Compound	Space group	Functional	Result
ErNiBC	#129	r²SCAN	Im ε_inter at ħω = 0.5 eV 8.0; Im ε_inter at ħω = 0.75 eV 20; Im ε_inter at ħω = 1 eV 19; Im ε_inter at ħω = 1.25 eV 23; Im ε_inter at ħω = 1.5 eV 22; Im ε_inter at ħω = 2 eV 20
Ca2MgPt2	#15	r²SCAN	Im ε_inter at ħω = 0.5 eV 49; Im ε_inter at ħω = 0.75 eV 54; Im ε_inter at ħω = 1 eV 29; Im ε_inter at ħω = 1.25 eV 19; Im ε_inter at ħω = 1.5 eV 17; Im ε_inter at ħω = 2 eV 14
CoMn5S8	F-43m	r²SCAN	Im ε_inter at ħω = 3 eV 9.7; Im ε_inter at ħω = 5 eV 6.3
Ni3PtAl4	#146	r²SCAN	Im ε_inter at ħω = 0.5 eV 17; Im ε_inter at ħω = 0.75 eV 50; Im ε_inter at ħω = 1 eV 41; Im ε_inter at ħω = 1.25 eV 33; Im ε_inter at ħω = 1.5 eV 27; Im ε_inter at ħω = 2 eV 15
Cu2Se3	#43	r²SCAN	Im ε_inter at ħω = 0.5 eV 38; Im ε_inter at ħω = 0.75 eV 14; Im ε_inter at ħω = 1 eV 15; Im ε_inter at ħω = 1.25 eV 9.3; Im ε_inter at ħω = 1.5 eV 9.2; Im ε_inter at ħω = 2 eV 14
MgPt6Ge	#123	r²SCAN	Im ε_inter at ħω = 0.5 eV 10; Im ε_inter at ħω = 0.75 eV 22; Im ε_inter at ħω = 1 eV 27; Im ε_inter at ħω = 1.25 eV 29; Im ε_inter at ħω = 1.5 eV 32; Im ε_inter at ħω = 2 eV 36
NiAsP	P213	r²SCAN	Im ε_inter at ħω = 0.5 eV 7.2; Im ε_inter at ħω = 0.75 eV 12; Im ε_inter at ħω = 1 eV 20; Im ε_inter at ħω = 1.25 eV 22; Im ε_inter at ħω = 1.5 eV 32; Im ε_inter at ħω = 2 eV 34
Pd3Pt4In	#139	r²SCAN	Im ε_inter at ħω = 3 eV 11; Im ε_inter at ħω = 5 eV 4.6
Mg3HfCu8	#156	r²SCAN	Im ε_inter at ħω = 0.5 eV 154; Im ε_inter at ħω = 0.75 eV 83; Im ε_inter at ħω = 1 eV 60; Im ε_inter at ħω = 1.25 eV 37; Im ε_inter at ħω = 1.5 eV 21; Im ε_inter at ħω = 2 eV 17
Pd15CuBi4	#123	r²SCAN	Im ε_inter at ħω = 0.5 eV 65; Im ε_inter at ħω = 0.75 eV 57; Im ε_inter at ħω = 1 eV 52; Im ε_inter at ħω = 1.25 eV 41; Im ε_inter at ħω = 1.5 eV 38; Im ε_inter at ħω = 2 eV 35
VRu3Ga2	#123	r²SCAN	Im ε_inter at ħω = 0.5 eV 29; Im ε_inter at ħω = 0.75 eV 24; Im ε_inter at ħω = 1 eV 16; Im ε_inter at ħω = 1.25 eV 19; Im ε_inter at ħω = 1.5 eV 23; Im ε_inter at ħω = 2 eV 34
NaBa2O	Cmme	r²SCAN+rVV10	Im ε_inter at ħω = 3 eV 0.90; Im ε_inter at ħω = 5 eV 1.5
Sr3Pd4Ge2	#12	r²SCAN	Im ε_inter at ħω = 0.5 eV 48; Im ε_inter at ħω = 0.75 eV 30; Im ε_inter at ħω = 1 eV 20; Im ε_inter at ħω = 1.25 eV 17; Im ε_inter at ħω = 1.5 eV 14; Im ε_inter at ħω = 2 eV 11
MoPt14Zn	#123	r²SCAN	Im ε_inter at ħω = 3 eV 12; Im ε_inter at ħω = 5 eV 5.5
NbAu	P4/mmm	r²SCAN	Im ε_inter at ħω = 3 eV 14; Im ε_inter at ħω = 5 eV 7.6
Sr2Au7Ga	#115	r²SCAN	Im ε_inter at ħω = 3 eV 7.4; Im ε_inter at ħω = 5 eV 5.5
LaNi2Ga2	#70	r²SCAN	Im ε_inter at ħω = 0.5 eV 98; Im ε_inter at ħω = 0.75 eV 53; Im ε_inter at ħω = 1 eV 28; Im ε_inter at ħω = 1.25 eV 19; Im ε_inter at ħω = 1.5 eV 18; Im ε_inter at ħω = 2 eV 13
Rh6BSb2	#12	r²SCAN	Im ε_inter at ħω = 3 eV 16; Im ε_inter at ħω = 5 eV 9.3
La3Ni8Al	#160	r²SCAN	Im ε_inter at ħω = 3 eV 18; Im ε_inter at ħω = 5 eV 10
LaMg3Pd2	#191	r²SCAN	Im ε_inter at ħω = 3 eV 8.4; Im ε_inter at ħω = 5 eV 4.6
Mo2Fe3Si	P63/mmc	r²SCAN	Im ε_inter at ħω = 3 eV 24; Im ε_inter at ħω = 5 eV 9.8
VMo4	#12	r²SCAN	Im ε_inter at ħω = 0.5 eV 40; Im ε_inter at ħω = 0.75 eV 30; Im ε_inter at ħω = 1 eV 40; Im ε_inter at ħω = 1.25 eV 37; Im ε_inter at ħω = 1.5 eV 35; Im ε_inter at ħω = 2 eV 28
Au6Zn2Al	#12	r²SCAN	Im ε_inter at ħω = 0.5 eV 53; Im ε_inter at ħω = 0.75 eV 71; Im ε_inter at ħω = 1 eV 52; Im ε_inter at ħω = 1.25 eV 31; Im ε_inter at ħω = 1.5 eV 22; Im ε_inter at ħω = 2 eV 16
CuAg4Au5	#123	r²SCAN	Im ε_inter at ħω = 0.5 eV 25; Im ε_inter at ħω = 0.75 eV 10; Im ε_inter at ħω = 1 eV 9.8; Im ε_inter at ħω = 1.25 eV 6.4; Im ε_inter at ħω = 1.5 eV 2.9; Im ε_inter at ħω = 2 eV 2.3